Simulation summary

PET-OMat-S (machine-learned potential) run on cubic palladium diselenide(100) surface, 12.4 Å thick film finished: surface energy = 0.20 J/m²
DFT-PBEsol run on Mg2Sc in P63/mmc, (10-10) surface, 11.1 Å film finished: surface energy = 0.92 J/m²
MEAM (force field) run on monoclinic Al₄Mg(001) surface in C2/m, 12.5 Å thick film finished: surface energy = 0.80 J/m²
SCAN run on zinc-blende gallium(III) antimonide(110) surface in F4̄3m, 12.8 Å thick film (remark: doubtful: it includes the strain energy of another functional's geometry) finished: surface energy = 0.59 J/m²
DFT-PBE run on tetragonal TiHfN₂(110) surface in P4/mmm, 8.8 Å thick film (remark: doubtful: it includes the strain energy of another functional's geometry) finished: surface energy = 1.43 J/m²
DFT-PBEsol run on tetragonal NiCoHfSi₂(100) surface in I4̄m2, 3.7 Å thick film (remark: doubtful: the cells may differ in a second way, such as a distortion that only some of them made, so their differences needn't come from the stated change) finished: surface energy = 2.38 J/m²
revPBE+D3(BJ) run on rock-salt sodium fluoride(001) surface, 6.9 Å thick film finished: surface energy = 0.59 J/m²
EAM (force field) run on orthorhombic CoFe₂(100) surface in Fmmm, 7.0 Å thick film finished: surface energy = 1.89 J/m²
DFT-PBE run on orthorhombic PdPtGeSi(100) surface in Pmn2₁, 5.4 Å thick film finished: surface energy = 1.20 J/m²
SCAN run on monoclinic In₃PAsSb(010) surface in Cm, 6.5 Å thick film (remark: doubtful: it includes the strain energy of another functional's geometry) finished: surface energy = 0.58 J/m²
DFT-PBEsol run on rhombohedral GeS (germanium(II) sulfide) in R3m, (112̄0) slab, 11.3 Å thick film finished: surface energy = 0.32 J/m²
DFT-r2SCAN run on TiW7 in Cmmm, (010) surface, 8.9 Å film finished: surface energy = 3.36 J/m²
PBE+D3 run on cubic CdAgLi₂(100) surface in F4̄3m, 11.4 Å thick film (remark: doubtful: it includes the strain energy of another functional's geometry) finished: surface energy = 1.03 J/m²
DFT-r2SCAN run on galena (lead monosulfide) in Fm3̄m, (001) slab, 11.8 Å thick film finished: surface energy = 0.17 J/m²
PET-OMat-S (machine-learned potential) run on MnP-type WP in Pnma, (100) surface, 8.6 Å film finished: surface energy = 2.13 J/m²
DFT-PBE run on orthorhombic W₂NbSi₆(001) surface in Fmmm, 13.7 Å thick film (remark: doubtful: it includes the strain energy of another functional's geometry) finished: surface energy = 2.35 J/m²
PW91 run on O3-type sodium cobalt oxide(112̄0) surface, 8.8 Å thick film (remark: doubtful: it includes the strain energy of another functional's geometry) finished: surface energy = 1.58 J/m²
DFT-PBE run on rhombohedral InScN₂(112̄0) surface in R3̄m, 4.9 Å thick film (remark: doubtful: it includes the strain energy of another functional's geometry) finished: surface energy = 2.07 J/m²
PET-MAD-S 1.6 (machine-learned potential) run on In2AlPAs2 in Cm, (010) surface, 6.2 Å film finished: surface energy = 0.75 J/m²
DFT-PBE run on cubic GdN (gadolinium(III) nitride) in Fm3̄m, (001) slab, 19.7 Å thick film (remark: doubtful: it includes the strain energy of another functional's geometry) finished: surface energy = 0.81 J/m²
DFT-PBE run on monoclinic Ga₂BaAs₂(010) surface in P2₁/c, 5.1 Å thick film finished: surface energy = 0.58 J/m²
TPSS run on rock-salt sodium iodide(110) surface, 11.3 Å thick film (remark: doubtful: it includes the strain energy of another functional's geometry) finished: surface energy = 0.19 J/m²
SevenNet-l3i5 (machine-learned potential) run on monoclinic Ge₃STe₂(010) surface in Cm, 4.0 Å thick film finished: surface energy = 0.17 J/m²
SevenNet-0 (machine-learned potential) run on cubic EuS (europium sulphide) in Fm3̄m, (001) slab, 5.7 Å thick film finished: surface energy = 0.42 J/m²